Calculated properties

Task: estimate the r2SCAN+rVV10 result for Zn-Ge co-doped wurtzite GaN with 8.33% Zn and 8.33% Ge on the cation sites (stress-free, Ga40Zn4Ge4N48 SQS supercell, one configuration) (remark: not checked against measurements).
Answer: electromechanical coupling factor kt² 1.5 %

Task: estimate the r2SCAN ΔSCF on r2SCAN+rVV10 geometries result for an F atom (in CHF; bonded to C) of reacted CF (turned into CHF (with H from the slab, on Ru)) on H-covered Ru(0001) (θ = 1 ML, fcc sites) (adsorbed at a surface density of 0.99 × 10¹⁴ per cm²) (remark: its lab check passed, but had no case like this; other products may be lower).
Answer: F 1s BE (vs. E_F, one-point calibration to experiment) 684.97 eV

Task: estimate the DD-RSH-CAM result for Cu_Si in diamond cubic Si (Fd-3m, no. 227) (remark: this method missed its lab check on levels).
Answer: E_ZPL (hole capture, initial charge -1) 0.57 eV, lattice relaxation energy for hole capture by the -1 charge state 0.17 eV, average phonon energy ⟨ħω⟩ for hole trapping at a defect of charge -1 36 meV, lower bound on the HR factor for hole capture at charge -1 4.7, ΔE_b (classical, nonradiative hole capture, q = -1) 0.24 eV and emission peak energy for radiative hole capture in charge state -1 0.40 eV

Task: estimate the r2SCAN result for an O atom (bonded to 1 In, 1 Ga and 1 Zn; to 1 In, 1 Ga and 2 Zn without the defect; 3.93 Å from the defect) at an O vacancy holding two H (charge 0; as two H on metals; the missing O was bonded to 4 In; nearest metals In at 1.9 Å, In at 2.4 Å, In at 2.6 Å, In at 3.5 Å and In at 3.6 Å) in amorphous In-Ga-Zn-O (In:Ga:Zn = 2:1:1) (remark: such values missed their lab check; a learned potential made the glass; includes a lasting rearrangement of the glass).
Answer: electric quadrupole coupling constant C_Q of the O-17 nucleus 4.51 MHz and quadrupolar asymmetry parameter η_Q 0.84

Q: What does scalar-relativistic ωB97M-V give for an isolated neutral S–Fe atom pair (lowest-lying state found, measured from the free-atom dissociation limit) (remark: not checked against measurements)?
A: The pair interaction energy at an interatomic distance of 1.8 Å is -2.584 eV.

Task: estimate the r2SCAN-D4//ωB97X-D3(BJ) result for the gas-phase dissociation CF3CH2CHF2 → CHF2CH2CF2 + F (parent molecule: 1,1,1,3,3-pentafluoropropane) (remark: not checked against measurements).
Answer: BDE at 0 K 5.23 eV

Q: What does r2SCAN+rVV10 give for a slab model of the monoclinic ZrO2 (001) surface (P21/c, free-standing, 4 cation layers) (exchange of one O for 2 F on both faces, 2 per face per 27 Å² cell) (remark: not checked against measurements; the k-mesh can miss a band edge)?
A: The IP (average of both sides) is 9.48 eV, the electron affinity referenced to the mean vacuum level of the two surfaces is 5.01 eV and the calculated band gap (counting any surface states) is 4.5 eV.

Q: What does ωB97X-D3(BJ) give for gaseous AlCpH2 (name: (cyclopentadienyl)dihydridoaluminium)?
A: The net Hirshfeld charge on the Al atom is 0.40 e, the net Hirshfeld charge on the C₅H₅ ligand is -0.02 e and the Hirshfeld charge on each terminal H atom bonded to the central Al is -0.18 e.

Q: What does ωB97M-V//ωB97X-D3(BJ) give for gaseous Si(OMe)3(OAc) (name: (acetato)trimethoxysilane) (remark: the ion is at best metastable)?
A: The RMS orbital radius of the additional electron in the relaxed negative ion is 1.6 Å.

Q: What does rev-vdW-DF2 give for the reaction Rh(CH2CHCH2)(CO)2(g) + Al(CH3)3(g) + 4/3 H2(g) → RhAl(s) + 11/9 CH3CHCH2(g) + 2 CO(g) + 7/3 CH4(g) (remark: this method missed its lab check, putting depositions too far uphill)?
A: The E_elec(products) − E_elec(reactants) is -2.86 eV, the free energy of reaction, ΔG_r, at 200 °C and a partial pressure of 1 bar for each gas is -3.87 eV, the free energy of reaction, ΔG_r, at 300 °C and a partial pressure of 1 bar for each gas is -4.11 eV and the free energy of reaction, ΔG_r, at 400 °C and a partial pressure of 1 bar for each gas is -4.34 eV.

Q: What does ωB97X-D3(BJ) give for gaseous TeHI⁺ (doublet, cation of: hydridoiodotellurium)?
A: The ZPE is 0.193 eV.

Task: estimate the HSE06 (partly with r2SCAN force constants) + T-matrix and Boltzmann transport result for Sn_Ga in β-Ga2O3 (C2/m, no. 12) (octahedrally coordinated Ga site, q = +1, defect density 1e20 cm⁻³, without phonon-carrier scattering, orientation-averaged) (remark: the same calculation in r2SCAN missed its lab check on dopants that give free carriers; the defect's scattering is probably a little low).
Answer: lattice thermal conductivity (T = 300 K, boundary mean free path Λ_b = 20 nm) 5.41 W/(m·K), lattice thermal conductivity (T = 300 K, boundary mean free path Λ_b = 100 nm) 8.59 W/(m·K) and lattice thermal conductivity (T = 300 K, boundary mean free path Λ_b = 1000 nm) 12.8 W/(m·K)

Task: estimate the HISS result for P on O's site in monoclinic HfO2 (P21/c) (on the O site with 3 Hf neighbours at a mean 2.08 Å, net spin 1 μB at charge +6 and 0 μB at charge +5, in a metastable form at charge +5) (remark: it has rearranged away from the named sites; one charge is never the lowest (negative U); an unsure charge correction; this method missed its lab check).
Answer: charge-state transition level (6+/5+) referenced to the VBM 1.91 eV and charge-state transition level (6+/5+) under the CBM 4.66 eV

Task: estimate the B2GP-PLYP-D3(BJ)//ωB97X-D3(BJ) result for the gas-phase dissociative ionization e⁻ + MgBr2 → MgBr⁺ + Br + 2 e⁻ (remark: not checked against measurements).
Answer: reaction threshold energy from thermochemistry at 0 K 11.68 eV

Q: What does LAK on r2SCAN geometries give for a Zn atom (bonded to 4 O; 3.04 Å from the defect) at interstitial H (charge -1; as H on metal; nearest metals In at 1.7 Å, Zn at 3.0 Å, Ga at 3.2 Å, Zn at 3.4 Å and Zn at 3.5 Å) in non-crystalline InGaZnO4 formed by cooling at 270 kelvin per picosecond (remark: such values missed their lab check; a learned potential made the glass; usually not the lowest form at this charge)?
A: The nuclear quadrupole coupling constant C_Q of ⁶⁷Zn is -20.0 MHz.

Q: What does r2SCAN + Landauer transport give for the junction of two (0001)-oriented hexagonal close-packed ruthenium crystals separated by 4 atomic planes of (001)-oriented TaC in the sodium chloride structure (films in order from the bottom, supercell of 5/3/5 surface cells, strained ≤ 2.5% to match, close-packed rows of each film at 14° then 14° to those of the film below) (remark: this method missed its lab check on sharp joins of pure metals; an idealized interface; a lower structure may exist)?
A: The RA is 1.71 fΩ m², the mean electron reflection probability is 74.6 % and the specific Landauer conductance (per unit area) is 0.4358 ×10¹⁵ S/m².